First-principles data

compound  space group  system  theory  remark  result
CsHSi2O5  Pnma  holes  HSE06 + spin-orbit coupling  The holes are so heavy that they may hop rather than move in bands, which the calculation assumes  peak τ-scaled power factor σS²/τ at 300 K 9.2 ×10¹⁰ W/(m K² s); peak τ-scaled power factor σS²/τ at 600 K 11 ×10¹⁰ W/(m K² s); peak τ-scaled power factor σS²/τ at 900 K 11 ×10¹⁰ W/(m K² s)
BaZnSi  P63/mmc  holes  HSE06 + spin-orbit coupling  -  600 K Seebeck coefficient when doped to 1e+18 carriers per cubic centimeter 0 μV K⁻¹; 600 K Seebeck coefficient when doped to 1e+20 carriers per cubic centimeter 1 μV K⁻¹
Sc2CoNi  P4/mmm  -  r2SCAN + spin-orbit coupling  -  scandium orbital moment m_orb for S ∥ c -0.007 μ_B; m_orb(Sc) for M ∥ a -0.006 μ_B
a-Sc0.7Sr0.3O1.35/GaN interface  -  -  r²SCAN  a learned potential made the glass  dielectric layer mass density 3.849 g/cc; high-frequency dielectric constant of the insulator 3.696
Rh2WO6  P42/mnm  -  r2SCAN + spin-orbit coupling  The undoped crystal's own electrons and holes change the coefficient by 10 μV/K or more up to 10²⁰ per cm³ at 300 K, up to 10²¹ at 600 K and up to 10²¹ at 900 K, and the second set's often at heavier doping and lower temperature too. Those values, of which some even have their sign reversed, hang on the gap, and on giving electrons and holes the same relaxation time. r2SCAN usually makes a gap too narrow. HSE06 gives these bands a gap of 1.21 eV  thermopower S (undoped, c direction, 600 K) 3 μV K⁻¹
CuAuAl2O4  P-6m2  -  r²SCAN  -  hole Fröhlich coupling constant 0.909; polaron binding energy Ep (holes) 75 meV; polaron mass for holes 1.2 m₀
Ca2MgBi2  Cmc21  -  HSE06 + spin-orbit coupling  -  intrinsic thermopower at 600 K 8 μV K⁻¹
RbAu(IO3)4  C2  -  r²SCAN  -  rms displacement of Rb along the a axis at 298 K 0.125 Å; √⟨u_b²⟩ of Rb at 298 K 0.150 Å; root-mean-square displacement of rubidium along the c axis at 298 K 0.157 Å; rms displacement of Au along the a axis at 298 K 0.096 Å; √⟨u_b²⟩ of Au at 298 K 0.105 Å; root-mean-square displacement of gold along the c axis at 298 K 0.106 Å
BaBiCr2O8  C2/m  -  HSE  -  calculated band-gap energy 0.70 eV
ScZrCoNi  F-43m  -  r2SCAN + spin-orbit coupling  -  magnetocrystalline anisotropy K -0.11 MJ/m³; magnetocrystalline anisotropy energy -0.021 meV per magnetic atom
Fm-3m Li2Se(111) on Pnma Cd2GeAs4(100)  -  -  r2SCAN+rVV10 with HSE06 band edges  -  valence band step from Cd2GeAs4 to Li2Se -0.92 eV; conduction band step from Cd2GeAs4 to Li2Se 2.03 eV
BiCrSbO6  P42nm  -  r2SCAN+U  -  one-dimensional r.m.s. amplitude of vibration of bismuth atoms at 298 K 0.066 Å; one-dimensional r.m.s. amplitude of vibration of chromium atoms at 298 K 0.059 Å; one-dimensional r.m.s. amplitude of vibration of antimony atoms at 298 K 0.056 Å; one-dimensional r.m.s. amplitude of vibration of oxygen atoms at 298 K 0.083 Å
CoGaRhO4  P4122  -  HSE  -  size of the largest magnetic moment inside any cobalt atomic sphere 2.62 μ_B
MnP2S6  C2  -  r2SCAN+rVV10  -  rms displacement of Mn along the a axis at 298 K 0.083 Å; √⟨u_b²⟩ of Mn at 298 K 0.084 Å; root-mean-square displacement of manganese along the c axis at 298 K 0.106 Å; rms displacement of P along the a axis at 298 K 0.085 Å; √⟨u_b²⟩ of P at 298 K 0.087 Å; root-mean-square displacement of phosphorus along the c axis at 298 K 0.104 Å
As2TeSe2  C2/m  mobile electrons  HSE06 + spin-orbit coupling  -  highest power factor normalised by the relaxation time at 900 K with a Seebeck coefficient of magnitude no less than 100 microvolts per K 48 ×10¹⁰ W/(m K² s)
interfacial Cl interstitial in the abrupt model of SiO2 on Si(111)  -  2D concentration of 1.95×10¹⁴ atoms per cm²  r²SCAN  another sort of site lies lower; a lone dopant may differ; an idealized interface; this method failed its lab check  E_seg (from bulk Si) -2.06 eV
MnCo2ZnC  P4/mmm  -  r²SCAN  -  shear modulus of elasticity 78.2 GPa; elastic modulus 203 GPa; universal anisotropic index 0.70
Sb(0001)/LaOBr(001) (matlockite type) interface  -  -  r2SCAN+rVV10  -  interfacial spacing d 3.51 Å
Zn2GaO2N  Cmc21  Ga vacancy  HSE  -  (+1/+3) transition level above the valence band 0.99 eV
Ce2H4Se  R-3m  -  r²SCAN  -  ab-plane hole mass 8.6 m₀; m*h,∥c 20 m₀
titanite-type CaAlTaO5  -  Mn substitutional on Ta (Mn_Ta), Δμ at the growth limit of lowest defect ΔHf  r2SCAN with HSE06 band edges  -  formation energy at the VBM for charge state +1 1.09 eV
Zr2Pt2InSb  I-42d  -  r²SCAN  -  polaron mass for holes 1.1 m₀
Hf8Co3Cu  C222  -  r2SCAN + spin-orbit coupling  -  magnetocrystalline anisotropy K 0.42 MJ/m³; magnetocrystalline anisotropy energy 0.19 meV per magnetic atom
Fe2Pt2O7  Fd-3m  -  r²SCAN  -  mean-field estimate of the ordering temperature 116 K; Weiss constant θ -293 K; total magnon bandwidth W_mag 23 meV
ScTiPt2Cu2Al2  P-4m2  -  r²SCAN  -  main component Vzz of the EFG tensor at Pt 2.40 ×10²¹ V/m²; EFG asymmetry parameter η at the Pt site 0.22; main component Vzz of the EFG tensor at Cu -0.55 ×10²¹ V/m²
La6SiN4  Cmcm  -  r²SCAN  -  energy above the convex hull 16 meV per atom; cohesive energy 5.58 eV/atom; DOS at EF 0.38 per eV per atom; unrenormalized Sommerfeld coefficient γ0 9.8 mJ/(mol K²); D_calc 6.41 g/cc
Ca2V2O7  C2/m  La on Ca's site, in the growth that favours it most  r2SCAN with HSE06 band edges  further charges may be stable  defect formation energy E^f for a mid-gap Fermi level -0.53 eV
Ca2Pd3AuIn2  P3m1  197Au Mössbauer spectrum  r²SCAN  -  quadrupolar splitting for Au -0.22 mm/s; main component Vzz of the EFG tensor at Au -2.11 ×10²¹ V/m²; EFG asymmetry parameter η at the Au site 0.00
CaLa2Pt4Ge3  P-4m2  -  r²SCAN  -  Pugh's ratio B/G 7.07; vt 1.19 km/s; average acoustic velocity 1.36 km/s; Debye temperature θD 147 K
MnNiCu2  I-4m2  -  r2SCAN + spin-orbit coupling  -  manganese orbital moment m_orb for S ∥ c 0.013 μ_B; m_orb(Mn) for M ∥ a 0.015 μ_B
Sn(100)/SiO2(001) (α-cristobalite structure) interface  -  -  r2SCAN+rVV10  -  interfacial spacing d 2.95 Å
FeIrP  F-43m  -  r2SCAN + spin-orbit coupling  -  Fe orbital moment for magnetization along [1 −1 1] 0.055 μ_B; Fe orbital moment for magnetization along [110] 0.031 μ_B